First-principles data

gas-phase silylation Rh(EtCp)(chd) + SiH4 → Rh(SiH3)(chd) + EtCpH, EtCpH: 1-ethylcyclopentadiene, chd: 1,3-cyclohexadiene; ωB97M-V//ωB97X-D3(BJ) (remark: not checked against measurements); 298 K reaction enthalpy: 195.9 kJ/mol; Gibbs free energy of reaction at 100 °C and 1 bar: 169.9 kJ/mol; Gibbs free energy of reaction at 200 °C and 1 bar: 162.9 kJ/mol; Gibbs free energy of reaction at 300 °C and 1 bar: 155.9 kJ/mol; Gibbs free energy of reaction at 400 °C and 1 bar: 148.9 kJ/mol
gas-phase reaction Ir(Me-amd)(CO)2 + H2 → IrH(CO)2 + HMe-amd, Me-amd: N,N'-dimethylacetamidinato; ωB97M(2)//PBE0-D3(BJ) (remark: not checked against measurements); ΔH_298K for the reaction: 188.9 kJ/mol
gas-phase reaction Pb(NEtMe)4 → PbH(NEtMe)3 + MeN=CHMe; r2SCAN-D4//PBE0-D3(BJ) (remark: not checked against measurements); ΔH_298K for the reaction: 57.7 kJ/mol
gas-phase reaction ZnH(iBu) → ZnH2 + Me2C=CH2; ωB97M(2)//PBE0-D3(BJ) (remark: not checked against measurements); ΔH_298K for the reaction: 93.7 kJ/mol
the gas-phase reaction MoOCl4 + Si(OSiH3)3 → MoOCl3 + SiCl(OSiH3)3, second reactant: a molecular model of an E′ centre, which is a threefold Si with an unpaired electron; surface modeled: silica; r2SCAN-D4//ωB97X-D3(BJ) (remark: not checked against measurements); 298 K reaction enthalpy: -255.2 kJ/mol
metathesis reaction MoCl4 + SiH(CH3)3 → MoHCl3 + SiCl(CH3)3 in the gas phase; PW6B95-D3(BJ)//ωB97X-D3(BJ) (remark: not checked against measurements); 298 K reaction enthalpy: -3.7 kJ/mol
gas-phase reaction CH3C(O)NCH2 → CH3CO + CH2N; rev-vdW-DF2//PBE0-D3(BJ) (remark: not checked against measurements); ΔH_298K of reaction: 303.5 kJ/mol
gas-phase reaction SiF3(OiPr) → SiF3(OH) + propene; CCSD(T)//PBE0-D3(BJ) (remark: not checked against measurements); ΔH_298K for the reaction: 59.0 kJ/mol
gas-phase reaction ZrF3 → ZrF2 + F; CCSD(T)//PBE0-D3(BJ) (remark: not checked against measurements; a ground state's spin is unsure); ΔH_298K of reaction: 673.7 kJ/mol
gas-phase protolysis Al(CH3CH(CH3)O)(CH3)2 + HCl → Al(CH3CH(CH3)O)(CH3)Cl + CH4; PBE0-D3(BJ)//ωB97X-D3(BJ); 298 K reaction enthalpy: -167.0 kJ/mol
gas-phase reaction CH3C(O)CHCO → OCCHCO + CH3; ωB97M(2)//PBE0-D3(BJ) (remark: not checked against measurements); ΔH_298K of reaction: 358.0 kJ/mol
gas-phase reaction GaMe2(NHtBu) → GaMe2(NH2) + Me2C=CH2; ωB97M(2)//PBE0-D3(BJ) (remark: not checked against measurements); ΔH_298K for the reaction: 63.3 kJ/mol
gas-phase reaction between Nb(CH3)3Cl2 and SiH2 yielding the insertion product Nb(SiH2Cl)(CH3)3Cl; PW6B95-D3(BJ)//ωB97X-D3(BJ) (remark: the same calculation in ωB97M-V missed its lab check on transition metals' reaction enthalpies; the bond is only partly broken in the product); 298 K reaction enthalpy: -180.5 kJ/mol
the gas-phase reaction Ta(OEt)5 + SiH4 → TaH(OEt)4 + SiH3(OEt); ωB97M(2)//PBE0-D3(BJ) (remark: not checked against measurements); ΔH_298K for the reaction: 51.2 kJ/mol
gas-phase reaction cyclo[CH2CHCHCH2CHCHCHCH] → cyclo[CH2CHCHCHCHCHCHCH] + H; ωB97M(2)//PBE0-D3(BJ); ΔH_298K of reaction: 316.5 kJ/mol
gas-phase reaction In(OiPr)3 + HF → InF(OiPr)2 + iPrOH; PBE0-D3(BJ) (remark: not checked against measurements); ΔH_298K for the reaction: -24.2 kJ/mol; entropy of reaction at 298 K and 1 bar: 50 J/(mol K)
the gas-phase reaction AlH2(iPr-amd) → AlH2(CH3CH(CH3)NC(CH3)NCHCH3) + CH3, iPr-amd: N,N'-diisopropylacetamidinate; optB88-vdW//PBE0-D3(BJ) (remark: not checked against measurements; a structure keeps a stray imaginary mode); ΔH_298K of reaction: 296.1 kJ/mol
the gas-phase reaction Si(CH3)3(NHSi(CH3)3) + SiH(OSiH3)3 → SiH(CH3)3 + Si(CH3)3(NHSi(OSiH3)3), second reactant: a molecular model of a hydride; surface modeled: silica; r2SCAN-D4//ωB97X-D3(BJ) (remark: not checked against measurements); 298 K reaction enthalpy: -25.3 kJ/mol
gas-phase reaction Nb(NtBu)(OtBu)3 → Nb(NtBu)(OH)(OtBu)2 + Me2C=CH2; r2SCAN-D4//PBE0-D3(BJ) (remark: not checked against measurements); ΔH_298K for the reaction: 78.8 kJ/mol
gas-phase reaction Al(C2H5)2(EtCp) → Al(C2H5)(EtCp) + C2H5; optB88-vdW//PBE0-D3(BJ) (remark: not checked against measurements); ΔH_298K of reaction: 278.4 kJ/mol
abstraction RhCl(PF3)2(g) + CH3(g) → Rh(PF3)2(g) + CH3Cl(g); PW6B95-D3(BJ)//ωB97X-D3(BJ) (remark: the same calculation in ωB97M-V missed its lab check on transition metals' reaction enthalpies); 298 K reaction enthalpy: -4.2 kJ/mol
gas-phase reaction Hf(NMe2)3(NEtMe) → Hf(NHMe)(NMe2)3 + C2H4; ωB97M(2)//PBE0-D3(BJ) (remark: not checked against measurements); ΔH_298K for the reaction: 90.5 kJ/mol
homogeneous gas-phase conversion of WF6 to W(N(CH3)2)F5 by ligand exchange with Al(N(CH3)2)3 releasing Al(N(CH3)2)2F; r2SCAN-D4//ωB97X-D3(BJ) (remark: not checked against measurements); 298 K reaction enthalpy: -83.9 kJ/mol
the gas-phase reaction Hf(CH3)2Cp2 + cyclo[OSiH2OSiH2OSiH2OSiH2] → Hf(OSiH2OSiH2OSiH2OSiH2CH3)(CH3)Cp2, second reactant: a molecular model of a siloxane ring of four Si; surface modeled: silica; PW6B95-D3(BJ)//ωB97X-D3(BJ) (remark: not checked against measurements); 298 K reaction enthalpy: -102.8 kJ/mol